DFT results

When In2Al3GaTe5Se in Cm is calculated with MS-B86bl (remark: doubtful: it includes the strain energy of another functional's geometry), the energy of mixing from In2Ga4Te5Se and In2Al4Te5Se in the Cm structure is -7.825 meV/atom.